r²SCAN+rVV10 run on a-Al2O3 with an OH site density of 7.2 sites/nm², 3-hexyne adsorbed, in-plane cell area 1.11 nm² (remark: includes a surface proton's move; one patch of a glass that a learned potential made; the slab has a lower form) finished: change in surface dipole moment per simulation cell upon adsorption (positive when its positive end faces outward) = 0.05 e Å, ZPE correction to E_ads = 0.04 eV, harmonic-limit adsorption entropy at 250 °C, 1 bar = -166 J/(mol K)
PBEsol ΔSCF on HSE06 geometries run on HfO2/SiO2 on Si(001), O atom (bonded to 1 Si at 1.60 Å and 2 Hf at 2.09 to 2.23 Å; 0.1 Å into the amorphous HfO2 from the SiO2/HfO2 interface nearest the channel's lower face) in a stack (remark: atoms' shifts narrowly missed their lab check; one small model of the interface; includes this model's interface dipole) finished: O 1s binding energy shift with respect to the average peak position within the amorphous SiO2 on the upper surface of the channel = -0.51 eV, initial-state contribution to the O 1s core-level shift relative to the mean line position inside the amorphous SiO2 on the upper face of the channel = 0.00 eV, screening term in ΔEB(O 1s), with zero at the interior mean of the a-SiO2 film on the top surface of the channel = -0.51 eV
DFT (r2SCAN) run on InGaZnO4 (amorphous), O atom (bonded to 2 In and 1 Ga; 3.04 Å from the defect) at an O vacancy (charge 0; the missing O was bonded to 2 Ga and 1 Zn; nearest metals Ga at 1.4 Å, Ga at 1.5 Å, Zn at 2.8 Å, In at 2.9 Å and In at 3.4 Å) (remark: not checked against measurements; a learned potential made the glass; includes a lasting rearrangement of the glass; with the core hole its sign may differ) finished: O 1s XPS binding energy shift (initial-state approximation) referenced to the mean of all O sites in the defect-free film = -0.45 eV, initial-state contribution to the O 1s binding energy shift, referenced to the same atom with no defect present = 0.08 eV
DFT (PBEsol) run on tetragonal (P42/nmc) Hf0.5Zr0.5O2 with Ti on 18.8% of the cation sites, stress-free, one quasi-random Hf13Zr13Ti6O64 cell (remark: the same calculation in r2SCAN+rVV10 missed its lab check; the tetragonal cell is distorted, and is tetragonal only on average) finished: energy referenced to the polar Pca21 structure = 12.2 meV per formula unit
ωB97X-D3(BJ) run on gaseous C2F5⁻, singlet, anion of: pentafluoroethyl radical finished: shortest C–F bond distance = 1.358 Å, max. C-F bond distance = 1.432 Å, C–C distance = 1.526 Å
optB88-vdW//rev-vdW-DF2 run on Ru(C6H6)(chd) adsorbed on Ru(0001) precovered with 3.8 CO per nm², 1.59 nm² cell, chd: 1,3-cyclohexadiene (remark: the same calculation in rev-vdW-DF2 missed its lab check on clean surfaces) finished: adsorption energy E_ads (negative = bound) = -1.99 eV, change in adsorption energy relative to the clean surface (positive = weaker binding) = -0.34 eV
r²SCAN+rVV10 run on OH-functionalized amorphous SiO2 at 4.1 OH/nm², etch step (*O)3SiF + SF4(g) → (*O)2SiF2 + *OSF3 (SF4 breaking the Si-O back bond), attack on the 1.60 Å bond of the Si with pre-reaction bonds to F (1.58 Å) and O (1.60, 1.61, 1.63 Å), in a cell of 1.45 nm² (remark: one patch of a glass that a learned potential made; one site of one small amorphous model; the reference surface relaxed to a lower form; the surface is metastable, as it has a lower form) finished: Si–F distance of the newly created bond at the product geometry = 1.57 Å, O–S distance of the newly created bond at the product geometry = 1.70 Å
DFT (r2SCAN) run on titanium (Ti) (P6_3/mmc), under [0001] uniaxial tensile stress (remark: in r2SCAN the structure is unstable, or nearly so, even before it's strained) finished: ΔV/V0 at 30% tensile strain = 12.2 %, ΔV/V0 at 32.5% tensile strain = 13.7 %, ΔV/V0 at 35% tensile strain = 15.5 %, ΔV/V0 at 37.5% tensile strain = 17.1 %, ΔV/V0 at 40% tensile strain = 19.1 %, ΔV/V0 at 42.5% tensile strain = 20.8 %
ωB97M-V/SMD//B3LYP-D4 run on the aqueous cleavage of the Al-O bond of [Al(OH)3-OSi(OH)3]⁻ (a cluster model of a silicate of Al) by F⁻, 3 further explicit waters, etchant at 1 mol/L, a path on which the metal first binds the new group (remark: this method missed its lab check; continuum solvation is poor at so high a charge; includes the metal's uptake of water; the metal may hold too few waters; forms with a further bridge, which can be much lower, were left out) finished: ΔEel(separated reactants → reactant complex) = -68.7 kJ/mol, ΔE‡_el (separated reactants → TS1, Al-F bond formation) = -45.5 kJ/mol, Eel(intermediate) − Eel(separated reactants) with the bond intact and a new non-H2O ligand on the metal = -68.1 kJ/mol, electronic energy ΔE of the second TS (rupture of the Al–O bond) measured from the separated reactants = -29.7 kJ/mol, electronic energy of the post-reactive complex measured from the reactants at infinite separation = -48.1 kJ/mol
r²SCAN+rVV10//rev-vdW-DF2 run on CH3NC(CH3)NCO adsorbed on Cu(111) (remark: the same calculation in rev-vdW-DF2 missed its lab check) finished: adsorption energy E_ads (negative = bound) = -1.67 eV, energy of formation from CH4(g), NH3(g), H2O(g) and H2(g) = 5.79 eV
scalar-relativistic ωB97M-V run on isolated As⁰–Ag⁰ atom pair, lowest electronic state found, relative to the separated-atom limit (remark: not checked against measurements) finished: V(r = 1.4 Å) = 26.48 eV, V(r = 1.5 Å) = 16.38 eV, V(r = 1.6 Å) = 9.852 eV, V(r = 1.8 Å) = 2.821 eV, V(r = 2 Å) = -0.142 eV, V(r = 2.2 Å) = -1.293 eV
binary-encounter-Bethe (BEB) theory on Hartree-Fock orbitals with an ωB97M-V threshold run on gaseous AgO, name: silver monoxide (remark: not checked against measurements; Hartree-Fock's electronic state may differ from DFT's) finished: maximum total EI cross section = 6.59 Å², electron energy E_max at peak ionization cross section = 93 eV
rev-vdW-DF2 run on N monomer on the bare TiN(111) surface with Ti termination (remark: not checked against measurements) finished: adatom binding energy relative to the free atom (negative = bound) = -7.927 eV
r²SCAN+rVV10//rev-vdW-DF2 run on CH2CO adsorbed on Ir(211) (remark: the same calculation in rev-vdW-DF2 missed its lab check) finished: adsorption energy E_ads (negative = bound) = -2.44 eV, E_form (ref. CH4(g), H2O(g), H2(g)) = 1.85 eV
DFT (r2SCAN) run on gallium monoarsenide (GaAs) (F-43m), uniaxial deformation normal to the (111) planes, Poisson effect suppressed finished: deformation energy ΔE at 1.2% strain in tension = 1.5 meV per atom, deformation energy ΔE at 3% strain in tension = 9.3 meV per atom, deformation energy ΔE at 6% strain in tension = 35.2 meV per atom, deformation energy ΔE at 9% strain in tension = 74.4 meV per atom, deformation energy ΔE at 12% strain in tension = 123.2 meV per atom
r²SCAN-D4//PBE0-D3(BJ) run on gas-phase reaction TeHMe → Te + CH4 (remark: not checked against measurements; spin-orbit coupling is treated only roughly) finished: ΔrH(298 K) = 59.3 kJ/mol